Na1 Rb1 Se1 (Cmcm) by MACE-MPA-0 (machine-learned potential) -> mean atomic volume 35.4 Å3/atom
Cd1 O6 Sn2 Zn1 (R3) by HSE06@PBE -> calculated energy gap 2.89 eV
Al6 N1 P3 Sb2 (P3m1), at 3 GPa by r²SCAN -> mean atomic volume 20.7 Å3/atom
Al3 As3 Ga2 P2 (R3m), ε_[1-100] = +2%, uniaxial by GGA-PBEsol -> ⟨ε⊥⟩ -0.482 %
Hf2 O8 Ti1 Zr1 (P-42m), (001)-plane biaxial strain: -1.5% by GGA-PBE -> mean biaxial stress (tension positive) -6.555 GPa
Ge2 Pb1 Te3 (P-3m1) by GGA-PBE -> elastic stiffness coefficient c13 30.50 GPa, elastic stiffness coefficient c33 75.67 GPa, elastic stiffness coefficient c44 49.57 GPa, Poisson's ratio (Voigt–Reuss–Hill average) 0.196, longitudinal wave velocity of the polycrystalline aggregate 3.624 km s⁻¹, polycrystalline transverse sound velocity 2.229 km s⁻¹
Ge1 Li8 O8 Ti1 (Amm2) by LDA (remark: doubtful) -> direction-averaged hole mass mh (harmonic mean) 2.315 m₀
Cd1 Se2 Zn1 (P-4m2) by GGA-PBEsol -> mean atomic volume 25.0 Å3/atom
Se4 Ti1 Zr1 (P-4m2) by LDA (remark: doubtful) -> electronic density of states near the Fermi level (within about 0.2 eV) 0.153 states/eV per atom
Si3 Sn1 (Pmma) by GGA-PBE -> mean atomic volume 23.7 Å3/atom
CsCl-type ZnLa (Pm-3m) by rev-vdW-DF2 -> electronic density of states near the Fermi level (within about 0.2 eV) 1.049 states/eV per atom, average band velocity magnitude at EF 4.156 10⁵ m/s
Ba1 Be1 Te2 (P3m1) by GGA-PBEsol -> electron effective mass 0.20 m₀